Computed values

compound, space group, functional, conduction-band effective mass [m_0]
KAg2CeCl8, #2, r²SCAN+rVV10, 1.80